According to GGA-PBE, ordered LiGa0.5Al0.5O2 (space group C2221) (-2% biaxial strain in the (001) plane) has a longest distance from Li to its first shell of neighbours of 2.041 Å and a strain normal to the (001) plane of 1.751 %. According to GGA-PBEsol, Li6CoMnN4 (space group I222) (-1.5% biaxial strain in the (001) plane) (remark: doubtful) has a longest distance from Li to its first shell of neighbours of 2.456 Å and a strain normal to the (001) plane of 0.280 %. At the r²SCAN level, LiNb2O5 (space group Cmmm) (+0.75% uniaxial strain along [010]) shows a longest distance from Li to its first shell of neighbours of 2.829 Å and a mean transverse strain of -0.104 %. At the GGA-PBEsol level, Li2AgCl3 (space group Immm) (+2.4% biaxial strain in the (100) plane) shows a longest distance from Li to its first shell of neighbours of 2.686 Å and a strain normal to the (100) plane of -2.201 %. At the r²SCAN level, ordered Na0.5Li0.5AuGe (space group Imm2) (+2.4% biaxial strain in the (100) plane) shows a longest distance from Li to its first shell of neighbours of 3.723 Å and a strain normal to the (100) plane of -2.609 %. At the GGA-PBE level, LiAgGeS3 (space group P21) (-1% biaxial strain in the (001) plane) shows a longest distance from Li to its first shell of neighbours of 2.522 Å and a strain normal to the (001) plane of 0.950 %. According to GGA-PBEsol, LiNbO3 (space group P21/c) (+3% uniaxial strain along [010]) has a longest distance from Li to its first shell of neighbours of 2.242 Å and a mean transverse strain of -1.178 %.